| formula | method | remark | result |
|---|---|---|---|
| In0.6875Al0.0625Ga0.25P/GaAs on GaAs(001) | HSE06 with spin–orbit coupling | - | conduction band lineup (GaAs measured from In0.6875Al0.0625Ga0.25P) -0.053 eV; valence band lineup (In0.6875Al0.0625Ga0.25P measured from GaAs) -0.421 eV; theoretical band gap Eg of In0.6875Al0.0625Ga0.25P 1.779 eV; theoretical band gap Eg of GaAs 1.304 eV |
| Ge–AlP0.75Sb0.25 heterointerface grown on AlP0.75Sb0.25(110) | HSE06 with spin–orbit coupling | this method failed a lab check: barrier for electrons | conduction band lineup (AlP0.75Sb0.25 measured from Ge) -0.222 eV |
| Si0.625Ge0.3125Sn0.0625–Si0.875Ge0.125 heterointerface grown on Si(110) | HSE06 with spin–orbit coupling | - | conduction band lineup (Si0.875Ge0.125 measured from Si0.625Ge0.3125Sn0.0625) 0.095 eV; valence band lineup (Si0.625Ge0.3125Sn0.0625 measured from Si0.875Ge0.125) 0.434 eV; theoretical band gap Eg of Si0.625Ge0.3125Sn0.0625 0.487 eV; theoretical band gap Eg of Si0.875Ge0.125 1.016 eV |
| Al0.75Ga0.25P0.8125Sb0.1875–Si0.0625Ge0.9375 heterointerface grown on GaAs(110) | HSE06 with spin–orbit coupling | this method failed a lab check: barrier for electrons | conduction band lineup (Si0.0625Ge0.9375 measured from Al0.75Ga0.25P0.8125Sb0.1875) 0.054 eV |